DFT results

* monoclinic Hf2TiRu6Fe3C3 in C2/m, #12: r2SCAN average bond length from Hf to its 12 closest atoms 2.809 Å, average bond length from Ti to its 12 closest atoms 2.785 Å
* orthorhombic HfZr2Tl6Ga3 in Fmmm, #69: PBEsol average bond length from Hf to its 12 closest atoms 3.123 Å
* HfZrAu10Ag4 in Cmmm: PBEsol average bond length from Hf to its 12 closest atoms 2.898 Å
* HfTa5Ir10 in P2/m: r2SCAN average bond length from Hf to its 12 closest atoms 2.862 Å, average bond length from Ta to its 12 closest atoms 2.818 Å
* orthorhombic Zr3Hf2TiGe2P in Amm2, #38: r2SCAN average bond length from Hf to its 12 closest atoms 2.986 Å
* orthorhombic HfTiVSi2Ge in Pmmn, #59: PBEsol average bond length from Hf to its 12 closest atoms 2.827 Å
* Hf3Ta3Ir10 in P2/m: r2SCAN average bond length from Hf to its 12 closest atoms 2.856 Å, average bond length from Ta to its 12 closest atoms 2.838 Å